Computed values

* cubic La₃Au₃Bi₄ (I4̄3d): r2SCAN+SOC (remark: The undoped crystal's own electrons and holes change the coefficient by 10 μV/K or more up to 10¹⁸ per cm³ at 300 K, up to 10²⁰ at 600 K and up to 10²⁰ at 900 K, and the second set's often at heavier doping and lower temperature too. Those values, of which some even have their sign reversed, hang on the gap, and on giving electrons and holes the same relaxation time. r2SCAN usually makes a gap too narrow. HSE06 gives these bands a gap of 0.49 eV) intrinsic carrier conc. (T = 300 K) 4.2e+16 cm⁻³, intrinsic carrier conc. (T = 600 K) 4.8e+18 cm⁻³, intrinsic carrier conc. (T = 900 K) 3.3e+19 cm⁻³
* Na2YbCdSb2 (Pmc21): r2SCAN+SOC (remark: The undoped crystal's own electrons and holes change the coefficient by 10 μV/K or more up to 10²¹ per cm³ at 300 K, up to 10²¹ at 600 K and up to 10²¹ at 900 K, and the second set's often at heavier doping and lower temperature too. Those values, of which some even have their sign reversed, hang on the overlap, and on giving electrons and holes the same relaxation time. r2SCAN can close a real gap. HSE06 gives these bands a gap of 0.68 eV; The holes are so heavy that they may hop rather than move in bands, which the calculation assumes) intrinsic carrier conc. (T = 300 K) 1.9e+20 cm⁻³, intrinsic carrier conc. (T = 600 K) 5.5e+20 cm⁻³, intrinsic carrier conc. (T = 900 K) 1e+21 cm⁻³
* rhombohedral CdIn₄P₄S (R3m): r2SCAN+SOC (remark: The undoped crystal's own electrons and holes change the coefficient by 10 μV/K or more up to 10¹⁸ per cm³ at 900 K, and the second set's often at heavier doping and lower temperature too. Those values hang on the gap, and on giving electrons and holes the same relaxation time. r2SCAN usually makes a gap too narrow. HSE06 gives these bands a gap of 1.28 eV) intrinsic carrier conc. (T = 600 K) 1.5e+15 cm⁻³, intrinsic carrier conc. (T = 900 K) 6e+16 cm⁻³
* monoclinic Ge₅SeS₄ (C2/m): HSE06+SOC intrinsic carrier conc. (T = 300 K) 1.4e+17 cm⁻³, intrinsic carrier conc. (T = 600 K) 2e+18 cm⁻³, intrinsic carrier conc. (T = 900 K) 7.4e+18 cm⁻³
* tetragonal NiRhAs (P4/nmm): r2SCAN+SOC (remark: The undoped crystal's own electrons and holes change the coefficient by 10 μV/K or more up to 10²¹ per cm³ at 300 K, up to 10²¹ at 600 K and up to 10²¹ at 900 K, and the second set's often at heavier doping and lower temperature too. Those values, of which some even have their sign reversed, hang on the overlap, and on giving electrons and holes the same relaxation time. r2SCAN can close a real gap. HSE06 gives these bands no gap) intrinsic carrier conc. (T = 300 K) 1.5e+21 cm⁻³, intrinsic carrier conc. (T = 600 K) 1.6e+21 cm⁻³, intrinsic carrier conc. (T = 900 K) 1.7e+21 cm⁻³
* orthorhombic CuScHfSe₄ (Imma): r2SCAN+SOC (remark: The undoped crystal's own electrons and holes change the coefficient by 10 μV/K or more up to 10¹⁹ per cm³ at 300 K, up to 10²⁰ at 600 K and up to 10²⁰ at 900 K, and the second set's often at heavier doping and lower temperature too. Those values, of which some even have their sign reversed, hang on the gap, and on giving electrons and holes the same relaxation time. r2SCAN usually makes a gap too narrow. HSE06 gives these bands a gap of 0.47 eV) intrinsic carrier conc. (T = 300 K) 4.9e+18 cm⁻³, intrinsic carrier conc. (T = 600 K) 1.7e+19 cm⁻³, intrinsic carrier conc. (T = 900 K) 3.9e+19 cm⁻³
* RhSi3P3 (P21): HSE06+SOC intrinsic carrier conc. (T = 900 K) 4.2e+15 cm⁻³
* cubic palladium diarsenide (Pa3̄): r2SCAN+SOC (remark: The undoped crystal's own electrons and holes change the coefficient by 10 μV/K or more up to 10²¹ per cm³ at 300 K, up to 10²¹ at 600 K and up to 10²¹ at 900 K, and the second set's often at heavier doping and lower temperature too. Those values hang on the overlap, and on giving electrons and holes the same relaxation time. r2SCAN can close a real gap. HSE06 gives these bands no gap) intrinsic carrier conc. (T = 300 K) 3.4e+20 cm⁻³, intrinsic carrier conc. (T = 600 K) 4.2e+20 cm⁻³, intrinsic carrier conc. (T = 900 K) 5.6e+20 cm⁻³
* pyrargyrite silver thioantimonite: HSE06+SOC intrinsic carrier conc. (T = 900 K) 2.4e+15 cm⁻³
* InAlSb2 (R3m): r2SCAN+SOC (remark: The undoped crystal's own electrons and holes change the coefficient by 10 μV/K or more up to 10¹⁸ per cm³ at 900 K, and the second set's often at heavier doping and lower temperature too. Those values hang on the gap, and on giving electrons and holes the same relaxation time. r2SCAN usually makes a gap too narrow. HSE06 gives these bands a gap of 0.91 eV) intrinsic carrier conc. (T = 600 K) 1.3e+16 cm⁻³, intrinsic carrier conc. (T = 900 K) 3.5e+17 cm⁻³
* InSnSe3 (P-1): r2SCAN+SOC (remark: The undoped crystal's own electrons and holes change the coefficient by 10 μV/K or more up to 10²¹ per cm³ at 300 K, up to 10²¹ at 600 K and up to 10²¹ at 900 K, and the second set's often at heavier doping and lower temperature too. Those values, of which some even have their sign reversed, hang on the overlap, and on giving electrons and holes the same relaxation time. r2SCAN can close a real gap. HSE06 gives these bands no gap) intrinsic carrier conc. (T = 300 K) 8.8e+20 cm⁻³, intrinsic carrier conc. (T = 600 K) 9e+20 cm⁻³, intrinsic carrier conc. (T = 900 K) 9.3e+20 cm⁻³
* PbSnTe2 (R-3m): HSE06+SOC intrinsic carrier conc. (T = 300 K) 2e+17 cm⁻³, intrinsic carrier conc. (T = 600 K) 2.2e+18 cm⁻³, intrinsic carrier conc. (T = 900 K) 9.9e+18 cm⁻³